r2SCAN+rVV10 run on amorphous SiN:H network in which H makes up 20% of the atoms (Si44N62H26 cell), one Xe atom, TS, bottleneck of a single cell, ring of 7 Si + 7 N, center 1.38 Å from nearest unperturbed host atom, min. contact Xe–H 2.28 Å (remark: the glass is a bond-switching model; bonds of the glass change) finished: Bader charge of Xe = 0.05 e, largest displacement of an atom of the glass = 2.50 Å, strain energy of the glass = 3.25 eV